Computed values

Si(100)-(2×1), with one H on each dimer atom, surface Si atom (bonded to H and 2 Si, and to Cl of the adsorbate; level with the adsorbate-free surface's top heavy atom; one of 2 alike) beside reacted Cl2 (split into 2 × Cl (on Si)), coverage 0.85 per nm²
functional: r2SCAN ΔSCF on r2SCAN+rVV10 geometries
remark: other products may be lower
silicon 2p3/2 ionisation energy referred to the adsorbate-free surface's vacuum level after calibration against a single measured line: 104.94 eV
XPS chemical shift of Si 2p3/2 from the substrate component: 1.09 eV
ΔBE_initial(Si 2p3/2) vs. substrate peak: 0.57 eV
Si 2p3/2 final-state shift vs. the substrate line: 0.52 eV

pristine NiSi(010) in the Pnma setting with b as the smallest lattice parameter, surface Si atom (bonded to 4 Ni and Si, and to Si of the adsorbate; 0.1 Å above the adsorbate-free surface's top heavy atom) beside reacted trisilylamine (split into H7NSi3 (on Ni and Si), H (on Si) and H (on Ni)), 0.89 nm⁻² coverage
functional: RPBE ΔSCF on r2SCAN+rVV10 geometries
remark: its lab check passed, but had no case like this; the thin slab distorts; the surface is metastable, as it has a lower form; other products may be lower
Si 2p3/2 XPS peak position on a Fermi-referenced binding-energy scale calibrated with one measured line: 99.21 eV
XPS chemical shift of Si 2p3/2 from the substrate component: -0.47 eV

OH-terminated α-cristobalite SiO2(101) bearing 4.9 single Si–OH groups per square nanometer, Si atom (in Cl4Si2; bonded to Cl and Si, and to O of the surface) of the adsorbed product of the step O-Si(SiCl3)Cl2* + H → O-Si(SiCl3)Cl* + HCl (earlier: Si2Cl6 binds at O-H and loses Cl as HCl; SiCl3 = trichlorosilyl), 0.61 nm⁻² coverage
functional: r2SCAN ΔSCF on r2SCAN+rVV10 geometries
remark: its lab check passed, but had no case like this; the product may have lower forms
silicon 2p3/2 ionisation energy referred to the adsorbate-free surface's vacuum level after calibration against a single measured line: 107.75 eV
XPS chemical shift of Si 2p3/2 from the substrate component: -0.89 eV
ΔBE_initial(Si 2p3/2) vs. substrate peak: -0.15 eV
Si 2p3/2 final-state shift vs. the substrate line: -0.74 eV

(111)-oriented CoSi2 with a bare surface ending in the atomic planes Si, Co, Si, Si atom (in C2H8NSi; bonded to 2 H and N, and to Co of the surface) of reacted SiH3(NMe2) (split into C2H8NSi (on Co and Si) and H (on Co and Si)), 0.91 nm⁻² coverage
functional: r2SCAN ΔSCF on r2SCAN+rVV10 geometries
remark: its lab check passed, but had no case like this; other products may be lower
Si 2p3/2 XPS peak position on a Fermi-referenced binding-energy scale calibrated with one measured line: 100.16 eV
XPS chemical shift of Si 2p3/2 from the substrate component: 0.77 eV
ΔBE_initial(Si 2p3/2) vs. substrate peak: 0.04 eV
Si 2p3/2 final-state shift vs. the substrate line: 0.73 eV